First-principles data

[HSE06 on r²SCAN geometries] amorphous In-Ga-Zn oxide (In:Ga:Zn = 1:4:1), Ga atom (bonded to 4 O; 2.69 Å from the defect) at interstitial H (charge -1; as a hydroxyl; nearest metals Ga at 2.3 Å, Ga at 2.4 Å, Ga at 2.6 Å, Ga at 2.7 Å and Ga at 2.8 Å) (remark: such values missed their lab check; a learned potential made the glass; metals trap two of the electrons, and in HSE06 such forms are almost never as stable as charge +1; includes a lasting rearrangement of the glass): ⁷¹Ga quadrupole coupling C_Q (eQV_zz/h) = 19.0 MHz
[rev-vdW-DF2] Ru(acac)2(CO)2 adsorbed on Ru(10-15) precovered with 5.9 O per nm², 1.69 nm² cell, acac: acetylacetonate (remark: the layer rearranges into a higher form than its reference, and a lower one may exist; the search may have missed a lower arrangement of the layer): maximum Ru-C bond length within the adsorbate = 1.99 angstrom
[r²SCAN ΔSCF] baddeleyite-type HfO2, S–Ta defect pair (S_O–Ta_Hf), charge +1, on the O site with 3 Hf at 2.04 to 2.14 Å, atom: Ta with 6 O at 1.95 to 2.25 Å and 1 S at 2.32 Å, part of the defect (remark: such values missed their lab check, which had only other elements; the frozen core may make Ta's shifts 10 to 20% too large): ΔEB(Ta 4f) relative to Ta_Hf (q = +1) = -0.42 eV, initial-state contribution to the Ta 4f core-level shift relative to substitutional Ta on the Hf site in charge state +1 = -0.25 eV, core-hole screening contribution to the Ta 4f binding-energy shift with respect to substitutional Ta_Hf with charge +1 = -0.17 eV
[B3LYP-D4/C-PCM with no outer waters] TaO(C2H4NO2)(OH)4²⁻ ion in water solution, distorted octahedral, singlet, ligand bound by 1 amine N; ligand, in any protonation state: glycinate: length of the O–H bond to the most positive H atom = 0.967 angstrom, ZPE correction = 322.8 kJ/mol, tantalum coordination number (CN) = 6